hexagonal vanadium nitride (VN) in #187, vacancy-mediated migration of copper, substituting for V, as a complex with a vacant V site | PBEsol on r2SCAN geometries (remark: not checked against measurements; a structure wasn't relaxed in its final electronic state; activation energies built on it missed their lab check) | E_m in the (001) plane: 2.39 eV | upper-bound activation energy for migration in three dimensions: 3.17 eV | peak energy of the highest impurity–vacancy exchange step, measured from the most strongly bound impurity–vacancy pair: 1.37 eV
lone copper atom adsorbed on the (331) plane of its own fcc crystal (Cu), larger simulation cell, 180 sites, ideal bulk termination | RPBE (remark: the same calculation in r2SCAN missed its lab check) | E_m∥, migration barrier in the [-110] direction: 0.30 eV | hopping barrier across [-110]: 0.70 eV
cubic ruthenium aluminide (RuAl) in #221, vacancy-mediated migration of zinc, on the Ru sublattice, in a pair with one Ru vacancy | r²SCAN (remark: not checked against measurements; an upper bound; activation energies built on it missed their lab check) | activation energy for migration in three dimensions: 2.40 eV | peak energy of the highest impurity–vacancy exchange step, measured from the most strongly bound impurity–vacancy pair: 1.93 eV
TaSi2 in P6222, Si migration by the vacancy mechanism, self-diffusion | RPBE on r2SCAN geometries (remark: not checked against measurements; activation energies built on it missed their lab check) | E_m in the (001) plane: 0.67 eV | upper-bound activation energy for migration in three dimensions: 0.80 eV
polar orthorhombic hafnium oxide in #29, diffusion of interstitial nickel, path: the lowest for long-range travel along one line, charge +2 | r²SCAN (remark: not checked against measurements) | barrier height for migration: 2.29 eV | migration volume (positive if pressure raises the barrier): -0.4 Å^3
C in Fd-3m, Ni migration by the interstitial mechanism, path: the lowest for long-range travel, charge 0 | GGA-PBEsol | barrier height for migration: 0.28 eV
orthorhombic iridium monosilicide (IrSi) in #62, silicon interstitial | r²SCAN (remark: this method missed its lab check on diffusion in compounds; the perfect crystal would probably distort at 0 K; the crystal distorts easily, so it may depend on the cell) | activation energy for migration along [010]: 0.66 eV | activation energy for migration along [001]: 0.66 eV
zincite (zinc oxide), migration of the Ti_Zn–V_Zn pair, path: the lowest for long-range travel within one plane, charge 0 | HSE06 (remark: not checked against measurements) | barrier height for migration: 1.73 eV